{"compound": "LuTaO4", "space_group": "Cmcm", "method": "SevenNet-0 (machine-learned potential)", "bulk modulus [GPa]": 69}
{"compound": "Be2SnZn2S5", "space_group": "Imm2", "method": "PET-OMat-S+D3(BJ) (machine-learned potential)", "remark": "doubtful: the cell is unstable against strain in DFT", "bulk modulus [GPa]": 58}
{"compound": "CsTlAg2Br3Cl", "space_group": "P1", "method": "PET-MAD-S 1.6 (machine-learned potential)", "bulk modulus [GPa]": 12}
{"compound": "Y2SiTe", "space_group": "I41/amd", "method": "MACE-MPA-0 (machine-learned potential)", "bulk modulus [GPa]": 58}
{"compound": "BaSbH", "space_group": "R3m", "method": "PET-MAD-S 1.6 (machine-learned potential)", "bulk modulus [GPa]": 27}
{"compound": "Cs2KRhH6", "space_group": "Fm-3m", "method": "GGA-PBEsol", "bulk modulus [GPa]": 24}
{"compound": "Ba2C2Te", "space_group": "C2/m", "method": "GGA-PBEsol", "bulk modulus [GPa]": 35}
{"compound": "MoRuGe", "space_group": "P-6m2", "method": "PET-MAD-S 1.6 (machine-learned potential)", "bulk modulus [GPa]": 200}